V2GeN in P6_3/mmc, no. 194 by r2SCAN → pressure coefficient dν/dP of the highest optical mode at Γ 3.94 cm⁻¹ per GPa, mode Grüneisen parameter γi for the highest zone-centre optical mode 1.04, dω/dP of the highest Raman-active mode 3.10 cm⁻¹ per GPa, smallest zone-centre mode Grüneisen parameter γi (ω > 50 cm⁻¹) 0.92, bulk modulus under hydrostatic pressure 167 GPa, maximum phonon frequency ω_max at the Gamma point (no NAC) 630 cm⁻¹
CaFe2O4-type V2CaO4 by r2SCAN+rVV10 → pressure coefficient dν/dP of the highest optical mode at Γ 2.77 cm⁻¹ per GPa, mode Grüneisen parameter γi for the highest zone-centre optical mode 0.81, dω/dP of the highest Raman-active mode 3.98 cm⁻¹ per GPa, smallest zone-centre mode Grüneisen parameter γi (ω > 50 cm⁻¹) -0.39, bulk modulus under hydrostatic pressure 189 GPa, maximum phonon frequency ω_max at the Gamma point (no NAC) 647 cm⁻¹
CrCs2F6 in I4/mmm, no. 139 by r2SCAN → pressure coefficient dν/dP of the highest optical mode at Γ 3.22 cm⁻¹ per GPa, mode Grüneisen parameter γi for the highest zone-centre optical mode 0.10, dω/dP of the highest Raman-active mode 2.92 cm⁻¹ per GPa, smallest zone-centre mode Grüneisen parameter γi (ω > 50 cm⁻¹) 0.09, bulk modulus under hydrostatic pressure 18 GPa, maximum phonon frequency ω_max at the Gamma point (no NAC) 612 cm⁻¹